When monoclinic Li2NiTiS4 (P2/m) ([001] axis strained uniaxially by +1%) is calculated with PET-OMat-S (machine-learned potential), the energy relative to the unstrained cell is 0.330 meV/atom and the uniaxial stress, positive in tension is 0.664 GPa.
When orthorhombic ordered Ge0.5Si0.5O2 (Cmmm) (ε_biax = +2% in the (001) plane, all other strains zero) is calculated with rigid-ion Morse (force field), the energy relative to the unstrained cell is 12.65 meV/atom and the mean in-plane stress, positive in tension is 10.64 GPa.
When MgCdGa4O8 (F-43m) (+2% uniaxial strain along [110]) is calculated with MACE-MPA-0 (machine-learned potential), the energy relative to the unstrained cell is 2.332 meV/atom and the uniaxial stress, positive in tension is 3.270 GPa.
When orthorhombic GaVO4 (gallium orthovanadate) (Pmc2_1) (under biaxial strain of -2% in the (001) plane) is calculated with PBE, the energy relative to the unstrained cell is 6.373 meV/atom and the mean in-plane stress, positive in tension is -4.269 GPa.
When In3GaN4 (C2/m) (+0.8% biaxial strain in the (001) plane) is calculated with PBEsol, the energy relative to the unstrained cell is 1.494 meV/atom and the mean in-plane stress, positive in tension is 2.685 GPa.
We ran PBEsol on orthorhombic SnSi2Ge3 (Imm2) (under biaxial strain of +1.2% in the (001) plane) and found that its energy relative to the unstrained cell is 2.420 meV/atom and its mean in-plane stress, positive in tension is 1.438 GPa.
We ran Tersoff (force field) on trigonal SiC2 (silicon dicarbide) (P-3m1) (under biaxial strain of -0.5% in the (0001) plane) and found that its energy relative to the unstrained cell is 19.36 meV/atom and its mean in-plane stress, positive in tension is -62.98 GPa.
We ran rigid-ion Morse (force field) on quartz (silicon(IV) oxide) (P3_221) ([0001] axis strained uniaxially by +2%) and found that its energy relative to the unstrained cell is 1.573 meV/atom and its uniaxial stress, positive in tension is 1.955 GPa.
We ran r2SCAN on orthorhombic ordered Sn0.125Ge0.125Si0.75 (Amm2) ([010] axis strained uniaxially by -1.6%) and found that its energy relative to the unstrained cell is 2.748 meV/atom and its uniaxial stress, positive in tension is -2.486 GPa.
When α-cristobalite-like carbon dioxide (under biaxial strain of -2.4% in the (001) plane) is calculated with PET-OMat-S (machine-learned potential), the energy relative to the unstrained cell is 9.686 meV/atom and the mean in-plane stress, positive in tension is -8.585 GPa.
We ran SCAN on Ta2NbSi6 (C222) (-1.5% biaxial strain in the (001) plane) (remark: doubtful: it includes the strain energy of another functional's geometry) and found that its energy relative to the unstrained cell is 1.567 meV/atom.
When Hf2ZrTiO8 (C222) (+0.5% biaxial strain in the (001) plane) is calculated with r2SCAN, the energy relative to the unstrained cell is 0.411 meV/atom and the mean in-plane stress, positive in tension is 0.972 GPa.
When orthorhombic ordered PbZr0.5Ti0.5O3 (Pmm2) (under biaxial strain of +1% in the (100) plane) is calculated with PBEsol, the energy relative to the unstrained cell is 1.403 meV/atom and the mean in-plane stress, positive in tension is 1.812 GPa.
When tetragonal ordered Ge0.1Si0.9 (I-4m2) ([100] axis strained uniaxially by -1.6%) is calculated with Tersoff (force field), the energy relative to the unstrained cell is 2.258 meV/atom and the uniaxial stress, positive in tension is -2.208 GPa.
We ran GFN1-xTB (tight binding) on graphite (C) (P63/mmc) (+3% biaxial strain in the (0001) plane, other dimensions held) and found that its energy relative to the unstrained cell is 66.05 meV/atom and its mean in-plane stress, positive in tension is 38.51 GPa.
We ran LAK on Cs2SnGeI6 (P4/m) (-2% uniaxial strain along [001]) (remark: doubtful: it includes the strain energy of another functional's geometry) and found that its energy relative to the unstrained cell is 4.315 meV/atom.